- Ca8Ag2Sn (C2/m): r2SCAN meta-GGA absorption cross section per unit volume of a small sphere in water from 400 to 700 nm 39 μm²/μm³, absorption cross section per unit volume of a small sphere in water from 700 to 1350 nm 6.2 μm²/μm³
- CaLaNi₄Sn₂ (P-6m2): r2SCAN meta-GGA absorption cross section per unit volume of a small sphere in water from 400 to 700 nm 25 μm²/μm³, absorption cross section per unit volume of a small sphere in water from 700 to 1350 nm 8.2 μm²/μm³
- ScZr₃Mo₈ (R3m): r2SCAN meta-GGA absorption cross section per unit volume of a small sphere in water from 400 to 700 nm 9.2 μm²/μm³, absorption cross section per unit volume of a small sphere in water from 700 to 1350 nm 2.9 μm²/μm³
- CaMg₃Ag₄ (P4/mmm): r2SCAN meta-GGA absorption cross section per unit volume of a small sphere in water from 400 to 700 nm 16 μm²/μm³, absorption cross section per unit volume of a small sphere in water from 700 to 1350 nm 1.9 μm²/μm³
- Y₃Pd₄As₄ (Immm): r2SCAN meta-GGA absorption cross section per unit volume of a small sphere in water from 400 to 700 nm 12 μm²/μm³, absorption cross section per unit volume of a small sphere in water from 700 to 1350 nm 6.6 μm²/μm³
- Ta₆Nb₅W (Immm): r2SCAN meta-GGA absorption cross section per unit volume of a small sphere in water from 400 to 700 nm 15 μm²/μm³, absorption cross section per unit volume of a small sphere in water from 700 to 1350 nm 4.8 μm²/μm³
- ScZr₂Sn₂ (P4/mbm): r2SCAN meta-GGA absorption cross section per unit volume of a small sphere in water from 400 to 700 nm 15 μm²/μm³, absorption cross section per unit volume of a small sphere in water from 700 to 1350 nm 5.6 μm²/μm³
- Sr₃Ni₆As₂P₄ (Immm): r2SCAN meta-GGA absorption cross section per unit volume of a small sphere in water from 400 to 700 nm 30 μm²/μm³, absorption cross section per unit volume of a small sphere in water from 700 to 1350 nm 8.9 μm²/μm³
- TiSnS₂ (R-3m): r2SCAN meta-GGA absorption cross section per unit volume of a small sphere in water from 400 to 700 nm 27 μm²/μm³, absorption cross section per unit volume of a small sphere in water from 700 to 1350 nm 7.2 μm²/μm³
- NbRhPt (Cmcm): r2SCAN meta-GGA absorption cross section per unit volume of a small sphere in water from 400 to 700 nm 8.8 μm²/μm³, absorption cross section per unit volume of a small sphere in water from 700 to 1350 nm 3.6 μm²/μm³
- CaAuSn₂ (Cmcm): r2SCAN meta-GGA absorption cross section per unit volume of a small sphere in water from 400 to 700 nm 12 μm²/μm³, absorption cross section per unit volume of a small sphere in water from 700 to 1350 nm 5.7 μm²/μm³
- Y2Pt3ZnGe4 (P-4m2): r2SCAN meta-GGA absorption cross section per unit volume of a small sphere in water from 400 to 700 nm 17 μm²/μm³, absorption cross section per unit volume of a small sphere in water from 700 to 1350 nm 7.8 μm²/μm³